Computed values

B2O3-SiO2 glass (36.1 mol% B2O3, balance SiO2) by r2SCAN+rVV10 (remark: a learned potential made the glass) → harmonic heat capacity (100 K) 0.302 J/(g K), harmonic heat capacity (150 K) 0.451 J/(g K), harmonic heat capacity (200 K) 0.582 J/(g K), harmonic heat capacity (250 K) 0.698 J/(g K), harmonic heat capacity (300 K) 0.798 J/(g K), harmonic heat capacity (400 K) 0.960 J/(g K)
Te62S31Sn7 glass by r2SCAN+rVV10 (remark: a learned potential made the glass) → harmonic heat capacity (100 K) 0.191 J/(g K), harmonic heat capacity (150 K) 0.219 J/(g K), harmonic heat capacity (200 K) 0.232 J/(g K), harmonic heat capacity (250 K) 0.240 J/(g K), harmonic heat capacity (300 K) 0.245 J/(g K), harmonic heat capacity (400 K) 0.249 J/(g K)
amorphous Hf oxynitride with 48% N by r2SCAN+rVV10 (remark: a learned potential made the glass) → harmonic heat capacity (100 K) 0.108 J/(g K), harmonic heat capacity (150 K) 0.155 J/(g K), harmonic heat capacity (200 K) 0.193 J/(g K), harmonic heat capacity (250 K) 0.222 J/(g K), harmonic heat capacity (300 K) 0.243 J/(g K), harmonic heat capacity (400 K) 0.271 J/(g K)
amorphous Al54K25Si16Sr5 oxide by r2SCAN+rVV10 (remark: a learned potential made the glass) → harmonic heat capacity (100 K) 0.307 J/(g K), harmonic heat capacity (150 K) 0.445 J/(g K), harmonic heat capacity (200 K) 0.558 J/(g K), harmonic heat capacity (250 K) 0.650 J/(g K), harmonic heat capacity (300 K) 0.724 J/(g K), harmonic heat capacity (400 K) 0.829 J/(g K)
Zr0.3333O0.6667 glass by r2SCAN+rVV10 (remark: a learned potential made the glass) → harmonic heat capacity (100 K) 0.173 J/(g K), harmonic heat capacity (150 K) 0.277 J/(g K), harmonic heat capacity (200 K) 0.358 J/(g K), harmonic heat capacity (250 K) 0.418 J/(g K), harmonic heat capacity (300 K) 0.460 J/(g K), harmonic heat capacity (400 K) 0.514 J/(g K)
Se51Ge34Te15 glass by r2SCAN+rVV10 (remark: a learned potential made the glass) → harmonic heat capacity (100 K) 0.207 J/(g K), harmonic heat capacity (150 K) 0.246 J/(g K), harmonic heat capacity (200 K) 0.265 J/(g K), harmonic heat capacity (250 K) 0.275 J/(g K), harmonic heat capacity (300 K) 0.281 J/(g K), harmonic heat capacity (400 K) 0.288 J/(g K)
HfO2-SrO-Al2O3-ZrO2 glass (30.1 mol% SrO, 6.2 mol% ZrO2 and 3.6 mol% Al2O3, balance HfO2) by r2SCAN+rVV10 (remark: a learned potential made the glass) → harmonic heat capacity (500 K) 0.369 J/(g K), harmonic heat capacity (600 K) 0.380 J/(g K)
amorphous W75Hf11Ni8Si6 by DFT-r2SCAN (remark: a learned potential made the glass; some cells are partly ordered) → harmonic heat capacity (100 K) 0.105 J/(g K), harmonic heat capacity (150 K) 0.127 J/(g K), harmonic heat capacity (200 K) 0.136 J/(g K), harmonic heat capacity (250 K) 0.142 J/(g K), harmonic heat capacity (300 K) 0.145 J/(g K), harmonic heat capacity (400 K) 0.148 J/(g K)
Te50As31Se19 glass by r2SCAN+rVV10 (remark: a learned potential made the glass) → harmonic heat capacity (500 K) 0.241 J/(g K), harmonic heat capacity (600 K) 0.242 J/(g K)
Zn0.64Sn0.36O1.36 glass by r2SCAN+rVV10 (remark: a learned potential made the glass) → harmonic heat capacity (100 K) 0.197 J/(g K), harmonic heat capacity (150 K) 0.284 J/(g K), harmonic heat capacity (200 K) 0.351 J/(g K), harmonic heat capacity (250 K) 0.400 J/(g K), harmonic heat capacity (300 K) 0.435 J/(g K), harmonic heat capacity (400 K) 0.478 J/(g K)
glassy Co0.5Ti0.5 by DFT-r2SCAN (remark: a learned potential made the glass) → harmonic heat capacity (500 K) 0.454 J/(g K), harmonic heat capacity (600 K) 0.458 J/(g K)
S49Ge30Te21 glass by r2SCAN+rVV10 (remark: a learned potential made the glass) → harmonic heat capacity (100 K) 0.224 J/(g K), harmonic heat capacity (150 K) 0.282 J/(g K), harmonic heat capacity (200 K) 0.317 J/(g K), harmonic heat capacity (250 K) 0.338 J/(g K), harmonic heat capacity (300 K) 0.352 J/(g K), harmonic heat capacity (400 K) 0.366 J/(g K)
Ta2O5-BaO-TiO2-GeO2 glass (25.7 mol% BaO, 23 mol% TiO2 and 16.2 mol% GeO2, balance Ta2O5) by r2SCAN+rVV10 (remark: a learned potential made the glass) → harmonic heat capacity (500 K) 0.398 J/(g K), harmonic heat capacity (600 K) 0.412 J/(g K)
In2O3-SnO2-SiO2 glass (30.7 mol% In2O3 and 28.8 mol% SiO2, balance SnO2) by r2SCAN+rVV10 (remark: a learned potential made the glass) → harmonic heat capacity (100 K) 0.173 J/(g K), harmonic heat capacity (150 K) 0.253 J/(g K), harmonic heat capacity (200 K) 0.317 J/(g K), harmonic heat capacity (250 K) 0.365 J/(g K), harmonic heat capacity (300 K) 0.402 J/(g K), harmonic heat capacity (400 K) 0.451 J/(g K)
In2O3-GeO2 glass (26.1 mol% GeO2, balance In2O3) by r2SCAN+rVV10 (remark: a learned potential made the glass) → harmonic heat capacity (100 K) 0.170 J/(g K), harmonic heat capacity (150 K) 0.245 J/(g K), harmonic heat capacity (200 K) 0.302 J/(g K), harmonic heat capacity (250 K) 0.344 J/(g K), harmonic heat capacity (300 K) 0.375 J/(g K), harmonic heat capacity (400 K) 0.413 J/(g K)
amorphous Hf65Al35 oxide by r2SCAN+rVV10 (remark: a learned potential made the glass) → harmonic heat capacity (100 K) 0.126 J/(g K), harmonic heat capacity (150 K) 0.194 J/(g K), harmonic heat capacity (200 K) 0.251 J/(g K), harmonic heat capacity (250 K) 0.295 J/(g K), harmonic heat capacity (300 K) 0.328 J/(g K), harmonic heat capacity (400 K) 0.372 J/(g K)
Te63Se20Ge17 glass by r2SCAN+rVV10 (remark: a learned potential made the glass) → harmonic heat capacity (500 K) 0.227 J/(g K), harmonic heat capacity (600 K) 0.228 J/(g K)
Se48As39Te13 glass by r2SCAN+rVV10 (remark: a learned potential made the glass) → harmonic heat capacity (500 K) 0.293 J/(g K), harmonic heat capacity (600 K) 0.294 J/(g K)
glassy Fe59B28Mo13 by DFT-r2SCAN (remark: a learned potential made the glass) → harmonic heat capacity (100 K) 0.206 J/(g K), harmonic heat capacity (150 K) 0.300 J/(g K), harmonic heat capacity (200 K) 0.361 J/(g K), harmonic heat capacity (250 K) 0.401 J/(g K), harmonic heat capacity (300 K) 0.429 J/(g K), harmonic heat capacity (400 K) 0.461 J/(g K)
Ta2O5-WO3-BaO-TiO2 glass (22.8 mol% BaO, 20.4 mol% TiO2 and 19.8 mol% Ta2O5, balance WO3) by r2SCAN+rVV10 (remark: a learned potential made the glass) → harmonic heat capacity (100 K) 0.154 J/(g K), harmonic heat capacity (150 K) 0.215 J/(g K), harmonic heat capacity (200 K) 0.261 J/(g K), harmonic heat capacity (250 K) 0.297 J/(g K), harmonic heat capacity (300 K) 0.324 J/(g K), harmonic heat capacity (400 K) 0.361 J/(g K)
Hf0.7Al0.3O0.74N0.74 glass by r2SCAN+rVV10 (remark: a learned potential made the glass) → harmonic heat capacity (500 K) 0.348 J/(g K), harmonic heat capacity (600 K) 0.362 J/(g K)
Ta2O5-Al2O3-GeO2 glass (37.4 mol% GeO2 and 21.1 mol% Al2O3, balance Ta2O5) by r2SCAN+rVV10 (remark: a learned potential made the glass) → harmonic heat capacity (500 K) 0.447 J/(g K), harmonic heat capacity (600 K) 0.466 J/(g K)
Se60As25Te15 glass by r2SCAN+rVV10 (remark: a learned potential made the glass) → harmonic heat capacity (500 K) 0.288 J/(g K), harmonic heat capacity (600 K) 0.289 J/(g K)
amorphous Ge33Se59Te8 by r2SCAN+rVV10 (remark: a learned potential made the glass) → harmonic heat capacity (100 K) 0.210 J/(g K), harmonic heat capacity (150 K) 0.252 J/(g K), harmonic heat capacity (200 K) 0.274 J/(g K), harmonic heat capacity (250 K) 0.285 J/(g K), harmonic heat capacity (300 K) 0.292 J/(g K), harmonic heat capacity (400 K) 0.299 J/(g K)